First-principles data

| Compound | Symmetry | Case | Theory | Result |
|---|---|---|---|---|
| LuYZrTa | No. 25 | ε_biax = -2.25% in the (001) plane, all other strains zero | DFT-r2SCAN | mean distance to the nearest neighbour 3.045 Å; shortest distance from Y to its first shell of neighbours 3.138 Å; longest distance from Y to its first shell of neighbours 3.427 Å |
| Li4GeSiP4 | No. 38 | keeping the Li4PbSiP4 lattice | DFT-PBEsol | mean distance to the nearest neighbour 2.417 Å; mean distance from the Ge site to its 7 nearest neighbours 2.851 Å |
| TaW3S7Se | No. 156 | applied [1-100]–[0001] shear of +1.5% | PBE+D3(BJ) | mean distance to the nearest neighbour 2.432 Å; shortest distance from Ta to its first shell of neighbours 2.445 Å; longest distance from Ta to its first shell of neighbours 2.448 Å |
| Ti5C2N3 | No. 166 | keeping the Zr5C2N3 lattice | DFT-r2SCAN | mean distance to the nearest neighbour 2.293 Å; mean distance from the Ti site to its 6 nearest neighbours 2.321 Å |
| FePb2TaO6 | No. 225 | keeping the ScPb2TaO6 lattice | DFT-PBE | mean distance to the nearest neighbour 2.201 Å; mean distance from the Fe site to its 6 nearest neighbours 2.079 Å |
| Ge2SiN4 | No. 9 | ε_biax = +1.5% in the (001) plane, all other strains zero | DFT-PBEsol | mean distance to the nearest neighbour 1.795 Å; shortest distance from N to its first shell of neighbours 1.760 Å; longest distance from N to its first shell of neighbours 1.893 Å |
| NaFeNb2O6 | No. 123 | keeping the NaScNb2O6 lattice | DFT-PBE | mean distance to the nearest neighbour 2.149 Å; mean distance from the Fe site to its 12 nearest neighbours 2.789 Å |
| thortveitite-type Cd2As2O7 | C2/m | +1.5% biaxial strain in the (001) plane, other dimensions held | DFT-PBE | mean distance to the nearest neighbour 1.826 Å; shortest distance from O to its first shell of neighbours 1.712 Å; longest distance from O to its first shell of neighbours 1.771 Å |